Task: estimate the r²SCAN+SOC result for MgAgCd$_{2}$Te$_{4}$ in No. 40.
Answer: mean density of states in a window of roughly ±0.4 eV centred on E$_{F}$ 0.432 states/eV per atom

Q: What does PBEsol give for HfGeSi$_{2}$O$_{8}$ in No. 143?
A: The formation energy is -2.6 eV per atom.

Q: What does PBEsol give for AlB2 in P6/mmm (+3% uniaxial strain along [11-20])?
A: The mean density of states in a window of roughly ±0.2 eV centred on E$_{F}$ is 0.124 states/eV per atom, the E$_{strained}$ − E$_{unstrained}$ is 12.70 meV atom⁻¹ and the axial stress under uniaxial loading (tensile positive) is 15.76 GPa.

Q: What does MACE-MPA-0 (machine-learned potential) give for SrLa$_{2}$Nb$_{2}$O$_{9}$ in No. 139?
A: The average volume per atom is 15 A^3/atom.